* decomposition of adsorbed Al(CH2CHCH2)(C2H5)2 to adsorbed Al(CH2CHCH2)(C2H5) and adsorbed C2H5 on Al/Rh-terminated RhAl(110): harmonic transition-state theory on rev-vdW-DF2 (remark: this method missed its lab check on barriers) log10(k_f/s⁻¹) at 200 °C 11.7, log10(k_f/s⁻¹) at 300 °C 12.1, log10(k_f/s⁻¹) at 400 °C 12.3, log10 of the reaction probability per gas-surface collision at 300 °C 0.0
* CH2CHCC(ads) → CHCHCC(ads) + H(ads) on the Mo(321) surface: harmonic transition-state theory on RPBE//rev-vdW-DF2 log10(k_f/s⁻¹) at 200 °C 7.8, log10(k_f/s⁻¹) at 300 °C 8.8, log10(k_f/s⁻¹) at 400 °C 9.4, log10(k_rev/s⁻¹) at 300 °C, per site at unit coverages 4.4
* H transfer to the surface, SiH3OC(CF3)(CHC(CF3)(O))* → SiH2OC(CF3)(CHC(CF3)(O))* + H*, on Ir(211): harmonic transition-state theory on optB88-vdW//rev-vdW-DF2 (remark: the same calculation in rev-vdW-DF2 missed its lab check on barriers; it probably has a faster way to split; the saddle is mainly another motion than the bond's breaking) log10(k_f/s⁻¹) at 200 °C 12.0, log10(k_f/s⁻¹) at 300 °C 12.1, log10(k_f/s⁻¹) at 400 °C 12.1, log10 of the reaction probability per gas-surface collision at 300 °C 0.0
* reaction TiI4* + Si* → TiI3* + SiI* on Si-terminated C49-TiSi2(021) (axes a < c < b): harmonic transition-state theory on rev-vdW-DF2 (remark: this method missed its lab check on barriers; the surface itself rearranges) log₁₀(k_1/s⁻¹), forward step, per site with θ = 1 for each adsorbed reactant, T = 200 °C 8.0, log₁₀(k_1/s⁻¹), forward step, per site with θ = 1 for each adsorbed reactant, T = 300 °C 8.7, log₁₀(k_1/s⁻¹), forward step, per site with θ = 1 for each adsorbed reactant, T = 400 °C 9.3, log10(k_rev/s⁻¹) at 300 °C, per site at unit coverages 5.2
* reaction IrCl2(a) → IrCl(a) + Cl(a) on IrSi(011), Si termination, b < a < c axis convention: harmonic transition-state theory on r2SCAN+rVV10//rev-vdW-DF2 (remark: the same calculation in rev-vdW-DF2 missed its lab check on barriers; the saddle has no imaginary mode on a rigid slab) log10(k_f/s⁻¹) at 200 °C 11.6, log10(k_f/s⁻¹) at 300 °C 11.7, log10(k_f/s⁻¹) at 400 °C 11.8, log10(k_rev/s⁻¹) at 300 °C, per site at unit coverages 6.4
* SiCl2OH* dissociation to SiClOH* + Cl* over the Ru/Si-terminated CsCl-type RuSi(110) slab: harmonic transition-state theory on optB88-vdW//rev-vdW-DF2 (remark: the same calculation in rev-vdW-DF2 missed its lab check on barriers) log10(k_f/s⁻¹) at 200 °C 6.4, log10(k_f/s⁻¹) at 300 °C 7.6, log10(k_f/s⁻¹) at 400 °C 8.4, log10(k_rev/s⁻¹) at 300 °C, per site at unit coverages 10.9
* the reaction BH2OC(CH3)(CHC(CH3)(O))* → acac* + BH2* on Co(0001), acac: acetylacetonate: harmonic transition-state theory on rev-vdW-DF2 (remark: this method missed its lab check on barriers) log10(k_f/s⁻¹) at 200 °C 4.2, log10(k_f/s⁻¹) at 300 °C 5.8, log10(k_f/s⁻¹) at 400 °C 7.0, log10(k_rev/s⁻¹) at 300 °C, per site at unit coverages 8.2, log10 of the reaction probability per gas-surface collision at 300 °C 0.0
* OBO(ads) → BO(ads) + O(ads) on the Ru(10-15) surface: harmonic transition-state theory on RPBE//rev-vdW-DF2 log10(k_f/s⁻¹) at 200 °C 2.0, log10(k_f/s⁻¹) at 300 °C 4.0, log10(k_f/s⁻¹) at 400 °C 5.3, log10(k_rev/s⁻¹) at 300 °C, per site at unit coverages 1.4